DFT results

compound  symmetry  system  method  remark  result
tetragonal ordered HgS<sub>0.8</sub>Te<sub>0.2</sub>  I-4m2  -  r2SCAN meta-GGA  -  lattice constant a 4.314 Å; lattice constant c 29.99 Å; density 7.490 g/cm³; mean distance to the nearest neighbour 2.607 Å; shortest distance from S to its first shell of neighbours 2.581 Å; longest distance from S to its first shell of neighbours 2.595 Å
monoclinic SnSi<sub>2</sub>O<sub>6</sub>  C2  (001) in-plane biaxial strain of +1.5%, no out-of-plane cell relaxation  HSE06@PBE  -  theoretical smallest direct gap 5.420 eV
monoclinic ordered Sn<sub>0.5</sub>Si<sub>0.5</sub>O<sub>2</sub>  P2  -  SevenNet-0+D3(BJ) (machine-learned potential)  -  volume 14.4 Å³/atom
tetragonal FeZnTe<sub>2</sub>  P-4m2  [110] axis strained by +3.6%, remaining dimensions unchanged  rev-vdW-DF2  doubtful  density of states within about 0.4 eV of the Fermi level 0.802 states/eV per atom
cubic perovskite BaZrO<sub>3</sub>  -  -0.8% [110] uniaxial strain  vdW-DF-cx  -  energy relative to the unstrained cell 0.693 meV/atom; uniaxial stress, positive in tension -1.876 GPa
tetragonal Zn<sub>3</sub>SSe<sub>2</sub>  I-4m2  -  GGA-PBE  -  bulk modulus 61 GPa
Ta2Nb3N5  R-3m  -  PET-MAD-S 1.6 (machine-learned potential)  -  formation energy -1.09 eV/atom
orthorhombic ordered Ga<sub>0.75</sub>Al<sub>0.25</sub>As<sub>0.75</sub>P<sub>0.25</sub>  Amm2  -  r2SCAN meta-GGA  -  formation energy -0.51 eV/atom